Simulation summary

According to HSE06-D3(BJ)//r2SCAN+rVV10, the reaction O-MoCl4* + iPrOH → O-MoCl3(OiPr)* + HCl (co-reactant's ligand exchange; following O-H* + MoCl5 → O-MoCl4* + HCl; the grafted Mo is bonded to one O of the surface) on silanol-terminated SiO₂(101) in the α-cristobalite structure, α_OH = 4.9 OH/nm² (single silanols only) (surface cell area 1.63 nm²) (remark: r2SCAN+rVV10 missed its lab check on barriers; the path ends above the lowest product, and the step's own rise may be far lower) has an overall energy barrier including desorption (largest rise from any state to a later one) of 1.21 eV.
According to r2SCAN+rVV10, the etch step *In + *OH + HBr(g) → *In-Br + H2O(g) (HBr turning OH into H2O) on hydroxylated In₂O₃(111) (bixbyite) carrying 3.4 bridging OH groups per nm² (1.78 nm² supercell) (remark: not checked against measurements; a better way to the gas may need less; no saddle was found) has an overall energy barrier (largest increase from any state to a subsequent one, including desorption) of 1.05 eV.
According to r2SCAN+rVV10, the reaction O-H* + SiH(NMe2)3 → O-SiH(NMe2)2* + HNMe2 (first ligand exchange) on hydroxylated ZnO(101̄0) (wurtzite) with 3.0 terminal OH, 3.0 bridging OH and 3.0 H₂O per square nanometre (surface cell area 1.34 nm²) (remark: this method missed its lab check on barriers; a higher saddle may lie on the way; a lower path may exist; the path ends above the lowest product, and the step's own rise may be far lower) has an overall energy barrier including desorption (largest rise from any state to a later one) of 0.48 eV.
At the BEEF-vdW on rescaled rev-vdW-DF2 geometries level, N migration toward the interior of θ-CuAl₂ at its Al-terminated (001) surface (initial state: most stable subsurface site down to 2.15 Å, final state: most stable site 2.15–5 Å deep, moving atom: the most weakly adsorbed of 4 N per cell (5.5 nm⁻²), others remain adsorbed) (remark: not checked against measurements; a whole plane shifted sideways, so it may depend on the slab's size) shows a ZPE-uncorrected overall barrier of 1.03 eV.
According to rev-vdW-DF2//r2SCAN+rVV10, the etch step (*Si)GeH(OH)2 + H(g) → *Si• + GeH2(OH)2(g) (H• breaking the last Ge-Si back bond, from the Ge side) on H-terminated Si(111) (one H per surface Si atom) (1.15 nm² supercell) (remark: r2SCAN+rVV10 missed its lab check on barriers; for an etchant aimed at that atom, though a free one may go elsewhere; no saddle was found; semilocal DFT tends to lower or remove radicals' barriers) has an overall energy barrier (largest increase from any state to a subsequent one, including desorption) of 0.24 eV.
At the r2SCAN+rVV10 level, the ligand transfer F* + B(CH3)3 → CH3* + BF(CH3)2, which hands CH3 to a top Al atom (originally bonded to 2 O and 2 F) on amorphous Al2O3 with 7.2 F per nm² (1.11 nm² cell) (remark: this method missed its lab check on barriers; a more strongly bound state lies off this path; one patch of a glass that a learned potential made; the surface is metastable, as it has a lower form) shows an overall barrier including desorption (largest rise from any state to a later one) of 0.75 eV.
At the ωB97M-V//r2SCAN+rVV10 level, the ligand transfer F* + HCl → Cl* + HF, which hands Cl to a top Ca atom (originally bonded to 7 F) on CaF₂(111) surface (surface unit cell of 1.52 nm²) (remark: r2SCAN+rVV10 missed its lab check on barriers; a higher saddle may lie on the way; a more strongly bound state lies off this path) shows an overall barrier including desorption (largest rise from any state to a later one) of 0.36 eV.
At the r2SCAN+rVV10 level, the ligand transfer F* + AlCl(CH3)2 → CH3* + AlFCl(CH3), which hands CH3 to a top Al atom (originally bonded to 6 F; already with 1 CH3 in place of as many F) on sixfold-coordinated site on the α-AlF₃ (011̄2) surface (surface unit cell of 1.92 nm²) (remark: this method missed its lab check on barriers; a lower path may exist; the product has a lower form) shows an overall barrier including desorption (largest rise from any state to a later one) of 4.36 eV.